Computed values

Within LAK on r²SCAN geometries, an In atom (bonded to 5 O; to 6 O without the defect; 2.81 Å from the defect) at an O vacancy holding one H (charge +1; as H on metal; the missing O was bonded to 3 In and 1 Zn; nearest metals Zn at 2.0 Å, In at 2.1 Å, In at 2.2 Å, In at 2.8 Å and In at 3.5 Å) in In-Zn-O in the amorphous phase (In:Zn at. ratio 2:1) (remark: such values missed their lab check, which had only other elements; a learned potential made the glass; the sign means little, as η is near 1) is found to have an indium-115 quadrupolar coupling C_Q of 276 MHz.
Within r2SCAN, an In atom (with a share of the trapped electrons; neighbours O at 2.06, 2.09 and 2.31 Å; nearest metal Zn at 2.56 Å; 3.11 Å from the defect) at interstitial H (charge -1; as a hydroxyl; nearest metals Zn at 2.5 Å, Zn at 2.7 Å, In at 2.8 Å, Zn at 2.8 Å and In at 3.1 Å) in In-Zn-O in the amorphous phase (In:Zn at. ratio 1:2) (remark: such values missed their lab check, which had only other elements; a learned potential made the glass; it may ionize in a larger cell; metals trap two of the electrons, and in HSE06 such forms are almost never as stable as charge +1; includes a lasting rearrangement of the glass) is found to have an indium-115 quadrupolar coupling C_Q of -408 MHz and a quadrupole asymmetry parameter η of 0.70.